DFT results

the lonsdaleite-type Sn (0001) surface (7.6 Å film, hydrogen-capped) was studied in rSCAN, where its ionization energy equals 4.78 eV.
the ordered PbS0.5Se0.25Te0.25 (1 0 0) surface in C2/m (7.0 Å film) was studied in PBEsol, where its ionization energy equals 5.22 eV.
The (11-20) surface of PbSiGe2 in P3m1 (8.3 Å film) was studied in optB88-vdW, where its ionization energy equals 4.41 eV.
Within PBE, the Ba2LaNbO6 (0 1 0) surface in C2/m (6.1 Å film) is found to have an ionization energy of 4.58 eV.
A free-standing 2D crystal of ordered In0.5Ga0.5S0.75Te0.25 in Cm (2 layers) was studied in PBE+D3(BJ) (remark: doubtful), where its ionization energy equals 5.39 eV.
A (100) surface slab of ordered AlP0.6As0.4 (about 8 Å thick ({110} on the underlying cubic axes), with Sb for the outermost As) was studied in PBEsol, where its ionization energy equals 5.43 eV.
Within LDA, the ordered MgS0.5Se0.5 (1 1 0) surface in P4/mmm (8.0 Å film) is found to have an ionization energy of 5.58 eV.
A free-standing 2D crystal of I2Zn in P4_2/nmc (1 layer) was studied in SCAN, where its ionization energy equals 6.30 eV.
the B1 FK (0 0 1) surface (15.9 Å film) was studied in PBEsol, where its ionization energy equals 6.06 eV. Measurements on FK (Fm-3m) find an ionisation energy of 10.44 eV (photoelectric threshold).
the AlAs3In2 (1 0 0) surface in I-4m2 (6.4 Å film) was studied in PBE0@PBE, where its ionization energy equals 5.73 eV.
A free-standing 2D crystal of Br2I4Na2Re was studied in PBEsol, where its ionization energy equals 6.01 eV.
Within optB88-vdW, a neutral Te vacancy (next to 3 Sb) in a sheet of SbInSeTe2 (35-atom cell) (remark: doubtful) is found to have an ionization energy of 4.66 eV.
A (100) surface slab of HfO2 (about 12 Å thick, with Se for the outermost O) was studied in r²SCAN, where its ionization energy equals 5.56 eV.
Within PBE+D3, the (11-20) surface of Ga2AlAs3 in P3m1 (6.0 Å film) is found to have an ionization energy of 5.13 eV.
the 3C-CSi (1 1 0) surface in F-43m (6.2 Å film, hydrogen-capped) was studied in RPBE, where its ionization energy equals 5.02 eV.
Within RPBE, the (110) surface of zinc-blende GaAs in F-43m (14.1 Å film) is found to have an ionization energy of 4.81 eV. Experimentally, the (110) surface of GaAs (F-43m) has an ionisation energy of 5.5 eV (zinc blende, single crystal, (110) face, cleaved in UHV).